formula	symmetry	theory	result
Li1 O6 Rh3	Pnma	DFT (r2SCAN)	crystal density 6.40 g/cm³; energy above the convex hull of competing phases 19 meV per atom; E_coh 4.63 eV atom⁻¹; DOS at the Fermi level 0.19 per eV per atom
Sb7 Te1	P3m1	r²SCAN+rVV10	modulus of rigidity 15 GPa; Young's modulus E 36 GPa